Calculations on perovskite-type CaTiO3 containing 4 K on Ca sites and 4 Ta on Ti sites per 8 formula units (P1, one SQS, σ_ij = 0) with r2SCAN+rVV10 (remark: not checked against measurements) yield an avg. bond distance for Ta of 1.979 Å, a shortest bond distance involving tantalum of 1.950 Å, an effective number of nearest neighbors around Ta of 6, a greatest distance of any Ta atom from its ideal site of 0.05 Å and a greatest distance of any O atom from its ideal site of 0.46 Å.